r²SCAN ΔSCF on r²SCAN+rVV10 geometries run on OH-terminated α-cristobalite SiO2(101) bearing 4.9 single Si–OH groups per square nanometer, Si atom (in C6H18BiClSbSi2; bonded to 3 C and Sb; one of 2 alike) of the adsorbed product of the step O-BiCl2* + Sb(SiMe3)3 → O-BiCl(Sb(SiMe3)2)* + SiMe3Cl (earlier: BiCl3 binds at O-H and loses Cl as HCl), at a coverage of 0.61/nm² (remark: not checked against measurements; the product may have lower forms) finished: initial-state part of the Si 2p3/2 shift (relative to Si bonded to 3 C and Sb in gaseous Sb(SiMe3)3) = 0.57 eV
r²SCAN on r²SCAN+rVV10 geometries run on Re-doped 2H-MoS2 (P63/mmc) with 2% of Mo sites substituted (3.7×10²⁰ cm⁻³), layered bulk, neutral dopants in a periodic supercell, undoped r2SCAN+rVV10 lattice parameters, without SOC (remark: the same calculation in HSE06 missed its lab check) finished: computed ΔE_g (undoped host, same electron density, jellium background) = -0.002 eV
PBEsol on HSE06 geometries run on Al2O3 on the As-terminated In0.5Ga0.5As(001) surface, As dangling bond (backed by one Al, one Ga and one In) with O in place of the As (charge 0; 0.7 Å into the In0.5Ga0.5As from the interface; nearest its centre are O at 0.0 Å, Al at 1.7 Å and Ga at 1.8 Å) in a stack (remark: atoms' shifts narrowly missed their lab check; one small model of the interface; the alloy is an ordered stand-in) finished: Al 2p ΔBE due to the defect (initial state, single atom, r = 1.7 Å from the defect centre) = -0.65 eV, Ga 2p ΔBE due to the defect (initial state, single atom, r = 1.8 Å from the defect centre) = -0.37 eV, O 1s ΔBE due to the defect (initial state, single atom, r = 2.9 Å from the defect centre) = -0.31 eV, defect-induced initial-state O 1s binding-energy shift for one atom 3.0 Å from the defect center (lower-valued of 2 site types at that distance) = -0.29 eV, defect-induced O 1s BE shift without final-state effects (one atom 3.0 Å from the defect center, higher signed value of the 2 site types there) = -0.23 eV, O 1s ΔBE due to the defect (initial state, single atom, r = 3.3 Å from the defect centre) = -0.11 eV
RPBE on r²SCAN+rVV10 geometries run on a shorted capacitor of wurtzite Al0.67Sc0.33N (0001) between Pt(111) electrodes, 8 cation planes thick, ordered alloy with zigzag chains of the rarer cation, fcc Pt strained to fit the film, abrupt single-domain model, with Hf in place of all the outermost cations at its top interface, polarized away from the top interface (remark: the same calculation in HSE06 missed its lab check) finished: electron barrier height for polarization directed away from the interface = 2.25 eV, electron injection barrier at the electrode to which the polarization points = 1.71 eV, p-type SBH (polarization away from the interface) = 0.40 eV, depth of the valence-band maximum below the electrode Fermi level (P toward the interface) = 0.95 eV
r²SCAN molecular dynamics run on clean (-111) surface of monoclinic HfO2, one impact of a neutral 50 eV Ne atom, incidence along the normal, b = 1.69 Å to O at the top and b = 0.10 Å to Hf at depth 0.9 Å below the top, aimed 0.1 Å from the highest Hf atom, slab at 0 K, depths referenced to the host's highest atom, positive below, negative above (remark: the pseudopotentials make the closest collision's repulsion too high; the total energy wasn't well conserved; one trajectory, not a mean) finished: E_kin of the slab at 491.1 fs = 5.70 eV
r²SCAN run on diffusion of the interstitial C along the coincidence interface of tetragonal MoSi2(110) with β-Si3N4(0001), commensurate 3:1 interface supercell, rotated 29.9°, Si3N4 strained 3.1%/2.8% (remark: this method missed its lab check; an idealized interface) finished: ΔE_m ([-111]) = 2.89 eV, in-plane migration barrier perpendicular to [-111] = 2.83 eV, lowest-direction migration energy relative to bulk = 2.31 eV, migration barrier in the easiest direction minus the bulk's, plus the segregation energy = -2.55 eV
r²SCAN run on MgZnO2 (Pmc21) with Si replacing 12.5% of the Mg atoms, i.e. 2.6×10²¹ Si atoms per cm³, ordered alloy, neutral dopants in a periodic supercell, undoped r2SCAN lattice parameters, without SOC (remark: not checked against measurements) finished: Fermi-surface band velocity as a fraction of the undoped band's, corrected for folding by the dopant superlattice = 0.87, retained spectral weight (unfolded band, Fermi surface) = 86 %, Si-projected weight of the band at E_F = 1.4 %, fraction of the band on the replaced host atom prior to doping, at the Fermi surface = 0.9 %
PBEsol ΔSCF on r²SCAN+rVV10 geometries run on bare Cu(111), Cl atom (in Cl3Mo; bonded to Mo, and to 2 Cu of the surface) of the adsorbed product of the step MoCl4* → MoCl3* + Cl* (earlier: MoCl5 dissociates at its bond to Cl), coverage 1.14 per nm² (remark: not checked against measurements; the product may have lower forms) finished: ΔBE(Cl 2p3/2) vs. Cl bonded to H in HCl(g) (adsorbate-free surface work function Φ added) = -3.86 eV
r²SCAN+rVV10//rev-vdW-DF2 run on the reaction HCO* → CH* + O* on Al/Cu-terminated η2-CuAl(001) (axes b < c < a) (remark: the same calculation in rev-vdW-DF2 missed its lab check) finished: activation barrier relative to the adsorbed reactant = 0.68 eV
r²SCAN run on indium gallium oxide (amorphous, 1 In per 5 Ga), Ga atom (bonded to 4 O; 3.86 Å from the defect) at an O vacancy with one H 2.9 Å away (charge -1; as H on metal; the missing O was bonded to 4 Ga; the metals nearest to the vacant site are Ga at 1.4 Å, Ga at 1.5 Å, Ga at 2.4 Å, Ga at 3.5 Å and Ga at 3.8 Å) (remark: such values missed their lab check; a learned potential made the glass; metals trap two of the electrons, and in HSE06 such forms are almost never as stable as charge +1) finished: gallium-71 quadrupolar coupling C_Q = 13.5 MHz, quadrupolar asymmetry parameter η_Q = 0.41
r²SCAN run on alpha-alumina (space group R-3c), defect pair of a Hf atom occupying an Al lattice site and the H interstitial, total magnetization (μB): 0 for q = 0, 1 for q = -1 (remark: from an extrapolated curve; such values missed their lab check) finished: relaxation energy in charge state -1, from the equilibrium geometry of charge state 0 = 1.08 eV, Huang–Rhys factor on the q = -1 potential energy surface, starting from the q = 0 structure = 15
HSE run on zinc-blende gallium phosphide (space group F-43m), defect pair of a N atom occupying a P lattice site and a Ga vacancy, charge -1, spin 1, about C3v symmetry, nucleus: Ga with 4 P at 2.36 to 2.39 Å, 2.36 Å from the atom with the most spin, mean of 6 alike finished: integrated spin magnetization in the atom's Voronoi volume = 0.019 electrons, integrated s spin density inside the atomic PAW sphere = -0.001 electrons, p contribution to the site's PAW-sphere spin magnetisation = 0.009 electrons, atomic d spin population ρ_d (PAW sphere) = 0.009 electrons
rev-vdW-DF2 run on solid Ni(C11H17O2)2 (C11H17O2 has SMILES C=CCCCCC(C(C)=O)=C(C)[O-]), molecular crystal, space group P2/c, 2 formula units per primitive cell finished: mean Ni-O bond length = 1.835 Å, closest approach of hydrogen atoms in different molecules = 2.20 Å, shortest intermolecular C···H distance = 2.86 Å, shortest intermolecular O···C distance = 3.25 Å, shortest intermolecular Ni···C distance = 3.25 Å
LAK on r²SCAN geometries run on In-Ga-Zn oxide (amorphous, 3:1:1 metal atomic ratio), Ga atom (with a share of the trapped electrons; neighbours O at 1.88, 1.89 and 2.01 Å; nearest metal In at 2.80 Å; 1.45 Å from the defect) at an O vacancy (charge 0; the missing O was bonded to 2 In, 1 Ga and 1 Zn; nearest metals Ga at 1.4 Å, In at 2.0 Å, In at 2.2 Å, Zn at 2.6 Å and Ga at 3.2 Å) (remark: such values missed their lab check; a learned potential made the glass; it may ionize in a larger cell) finished: gallium-71 quadrupolar coupling C_Q = 23.0 MHz, quadrupolar asymmetry parameter η_Q = 0.86
HSE06 ΔSCF on r²SCAN geometries run on amorphous Ga2O3, Ga atom (with a share of the trapped electrons; neighbours O at 1.95, 1.97 and 1.98 Å; nearest metal Ga at 2.47 Å; 2.58 Å from the defect) at interstitial H (charge -1; as a hydroxyl; nearest metals Ga at 2.4 Å, Ga at 2.4 Å, Ga at 2.6 Å, Ga at 2.6 Å and Ga at 2.6 Å) (remark: not checked against measurements; a learned potential made the glass; metals trap two of the electrons; includes a lasting rearrangement of the glass; without the cell's charged background, about 0.2 eV higher per unit of positive charge) finished: ΔBE(Ga 2p) relative to the Ga mean in the defect-free film = -0.48 eV
RPBE on r²SCAN geometries run on niobium disilicide (space group P6222), vacancy-mediated migration of Co, substitutional on the Nb site, paired with a Nb vacancy, chemical potentials limited by the elemental phases or spontaneous vacancy formation, competing compounds neglected (remark: the same calculation in r2SCAN missed its lab check; an upper bound; diffusion in real samples may be far faster) finished: activation energy for diffusion including vacancy formation in the niobium-rich limit = 7.79 eV, activation energy for diffusion including vacancy formation in the silicon-rich limit = 6.21 eV